Calculated properties

Formula	Space group	Case	experiment	Functional	Remark	Result
HfFeS2	P-31m	-	-	DFT-HSE06	not the ground state	volume 16.6 Å³/atom
InHI	Immm	-	-	DFT-PBEsol	without LO-TO splitting	top optical phonon 4049 cm-1
Li2TlAsO4	I-42m	-	-	DFT-r2SCAN	-	lowest optical phonon at the zone centre (negative if imaginary) 66.64 cm⁻¹; mean electronic relative permittivity 3.749; long-wavelength refractive index (mean over directions) 1.936; birefringence (extraordinary less ordinary index) -0.018
Au	Fm-3m	+1.5% uniaxial strain along [111], other dimensions held	-	DFT (LDA)	-	resistivity times mean free path, ρλ (in the basal plane) 8.548 10⁻¹⁶ Ω m²; resistivity times mean free path, ρλ (along c) 8.642 10⁻¹⁶ Ω m²
ordered BeZnSe0.5Te1.5	Cm	-	-	DFT-PBEsol	-	static permittivity 10.1
Ca6S5Se	C2/m	-2% uniaxial strain along [100]	-	DFT-r2SCAN	-	volume 23.3 Å³/atom
MgCuZnCdSe4	I-4	at 2 GPa	-	GAM	-	theoretical band gap 0.00 eV
ZrAgSn	F-43m	-	-	rev-vdW-DF2	-	density of states within about 0.2 eV of the Fermi level 0.671 states/eV per atom; mean Fermi velocity 4.290 10⁵ m/s
LaLuCu2O2Se2	P4mm	+2% biaxial strain in the (100) plane	-	DFT-r2SCAN	-	theoretical smallest direct gap 1.278 eV
ordered InP0.4As0.6	C2	-	-	DFT-r2SCAN	-	energy of formation -0.38 eV/atom
Ni4LiSb	C2/m	-	-	DFT-PBEsol	-	density of states within about 0.2 eV of the Fermi level 0.792 states/eV per atom; shear modulus (Hill average) 67.59 GPa; Young's modulus (Hill average) 177.2 GPa; Poisson's ratio (Hill average) 0.310; longitudinal speed of sound in a polycrystal 5.386 km/s; transverse speed of sound in a polycrystal 2.824 km/s
cadmium metaborate (CdB2O4)	Cccm	+1.6% uniaxial strain along [100]	-	r2SCAN+D3(BJ)-ATM	-	volume 9.4 Å³/atom
Sc3InBN5	Imm2	-	-	PET-OMAD-S (machine-learned potential)	-	lowest optical phonon at the zone centre (negative if imaginary) -694.0 cm⁻¹
lithium hexafluorotitanate (Li2TiF6)	P-31m	-	a = 4.88, c = 4.55 Å (Li2ZrF6 type, high-pressure phase)	DFT-r2SCAN	-	lattice constant a 4.856 Å; lattice constant c 4.429 Å; density 3.227 g/cm³; mean distance to the nearest neighbour 1.908 Å; shortest distance from Li to its first shell of neighbours 2.009 Å; longest distance from Li to its first shell of neighbours 2.009 Å
Hf3NbN4	Pmmm	-	-	BLYP	-	theoretical band gap 0.00 eV
NiSn2	Fm-3m	-	-	DFT (LDA)	without LO-TO splitting	top optical phonon 170 cm-1
CsK2As	Fm-3m	on the lattice of CsK2Sb	-	TM	-	theoretical smallest direct gap 0.688 eV
Li2O	Fm-3m	-	band gap = 8.0 eV (single crystal)	HSE06@PBE	-	theoretical band gap 6.67 eV
MoVSe4	P-6m2	-	-	HSE06+D3(BJ)	-	volume 18.8 Å³/atom
Ca2SnS3	P-3m1	-	-	DFT-PBEsol	-	hole mass (harmonic mean over directions) 0.405 m_e; shear modulus (Hill average) 36.82 GPa; Young's modulus (Hill average) 92.05 GPa; elastic constant C11 104.4 GPa; elastic constant C12 31.86 GPa
Rb2Zn2OSe2	C2/m	-	-	DFT-PBEsol	-	energy of formation -1.12 eV/atom
SnSi3	R3m	-	-	mTASK	-	theoretical band gap 0.70 eV
barium triselenide (BaSe3)	P4/mbm	-	-	PET-OMat-S+D3(BJ) (machine-learned potential)	without LO-TO splitting	top optical phonon 174 cm-1
LaSc3S4	Pm-3m	+1.5% biaxial strain in the (001) plane	-	HSE12	-	theoretical band gap 0.00 eV
ordered TiTa0.5Nb1.5	Cmmm	-	-	TM	-	energy of formation 0.06 eV/atom
Ga2AlPSb2	P3m1	+1% biaxial strain in the (10-10) plane	-	PET-OMat-S (machine-learned potential)	-	energy relative to the unstrained cell 1.739 meV/atom; mean in-plane stress, positive in tension 1.034 GPa
WVS3Se	P3m1	-	-	DFT (LDA)	-	net moment 0.09 μB/atom
NbAg4	I4/m	-	-	PET-OMat-S (machine-learned potential)	-	shear modulus (Hill average) 27.44 GPa; Young's modulus (Hill average) 76.07 GPa; elastic constant C11 132.9 GPa; elastic constant C12 90.47 GPa; elastic constant C13 106.8 GPa; elastic constant C33 133.5 GPa
V5W4	P-3m1	-	-	PET-MAD-S 1.6 (machine-learned potential)	-	shear modulus (Hill average) 65.88 GPa; Young's modulus (Hill average) 177.9 GPa; elastic constant C11 284.7 GPa; elastic constant C12 150.7 GPa; elastic constant C13 160.4 GPa; elastic constant C33 272.2 GPa
ZrSSe	P2_1/m	+0.75% biaxial strain in the (100) plane	-	HSE06+D3	-	lattice constant a 6.182 Å; lattice constant b 3.749 Å; lattice constant c 6.480 Å; density 4.474 g/cm³; mean distance to the nearest neighbour 2.597 Å; shortest distance from Se to its first shell of neighbours 2.684 Å
V4SiC2P	P-6m2	-	-	DFT-HSE06	-	energy of formation -0.75 eV/atom
SrAu2Zn	R-3m	on the lattice of SrRh2Zn	-	SevenNet-l3i5 (machine-learned potential)	without LO-TO splitting	top optical phonon 180 cm-1